Formula, Case, Theory, Remark, Result
"amorphous Si2N2O with surface densities of 1.7 NH2, 3.4 OH and 3.4 NH per nm²", "Ru atom (in O4Ru; bonded to 4 O, and to N of the surface) of reacted RuO4 (turned into H2NO4Ru (with NH2 from the slab, on Si)), adsorbate coverage of 0.85 per nm²", r2SCAN+rVV10, "one small patch, and a learned potential made the glass; the surface is metastable, as it has a lower form; other products may be lower", shortest Ru–O bond length 1.66 angstrom; distance from Ru to its farthest bonded O neighbor 1.98 angstrom; Ru–N(surf) bond length 1.90 angstrom; perpendicular height above the outermost heavy atom of the adsorbate-free substrate 0.8 angstrom
clean anatase TiO2(101), "Ru atom (bonded to 4 O) of intact adsorbed RuO4, adsorbate coverage of 0.86 per nm²", r2SCAN+rVV10, -, shortest Ru–O bond length 1.67 angstrom; distance from Ru to its farthest bonded O neighbor 1.70 angstrom; perpendicular height above the outermost heavy atom of the adsorbate-free substrate 2.3 angstrom